Q: What does r2SCAN give for TlCuMnS3 (space group P21/m)?
A: The electron occupation of the 6s subshell per thallium atom is 1.9, the DOS-weighted average of E − EF over occupied Tl 6s states is -4.88 eV, the electron occupation of the 6p subshell per thallium atom is 0.9, the electron occupation of the 3d subshell per copper atom is 9.6, the DOS-weighted average of E − EF over occupied Cu 3d states is -2.60 eV and the electron occupation of the 3d subshell per manganese atom is 5.3.

Q: What does r2SCAN give for K₆Pb₂O₅ (space group No. 2)?
A: The electron occupation of the 3p subshell per potassium atom is 5.9, the normalized first moment of the occupied K 3p projected density of states about the VBM is -13.04 eV, the electron occupation of the 6s subshell per lead atom is 1.5, the normalized first moment of the occupied Pb 6s projected density of states about the VBM is -6.42 eV, the electron occupation of the 6p subshell per lead atom is 1.5 and the normalized first moment of the occupied Pb 6p projected density of states about the VBM is -1.86 eV.

Q: What does r2SCAN+U give for LaFeIrO6 (space group P312)?
A: The electron occupation of the 5d subshell per lanthanum atom is 1.0, the normalized first moment of the occupied La 5d projected density of states about the VBM is -3.34 eV, the electron occupation of the 4f subshell per lanthanum atom is 0.2, the normalized first moment of the occupied La 4f projected density of states about the VBM is -2.13 eV, the electron occupation of the 3d subshell per iron atom is 5.6 and the normalized first moment of the occupied Fe 3d projected density of states about the VBM is -5.75 eV.

Task: estimate the r2SCAN result for Ga₄As₃P (space group No. 215).
Answer: electron occupation of the 4s subshell per gallium atom 1.0, normalized first moment of the occupied Ga 4s projected density of states about the VBM -7.06 eV, electron occupation of the 4p subshell per gallium atom 1.8, electron occupation of the 4s subshell per arsenic atom 1.4, normalized first moment of the occupied As 4s projected density of states about the VBM -10.99 eV and electron occupation of the 4p subshell per arsenic atom 3.6